compound, case, functional, remark, "difference of the Se 3d binding energy from that of gaseous H2Se (the solid's counted from the valence band maximum of amorphous Si3N4, and the gas's from the vacuum level) [eV]"
SiO₂ on the Si₃N₄ substrate, added Se atom (bonded to 3 Si at 2.41 to 2.50 Å; 3.7 Å into the amorphous Si3N4 from the interface) at an N dangling bond (backed by two Si) with Se in place of the N (charge -2; 3.7 Å into the amorphous Si3N4 from the interface) in a stack, PBEsol ΔSCF on HSE06 geometries, atoms' shifts narrowly missed their lab check; one small model of the interface; atoms move off their sites, -10.59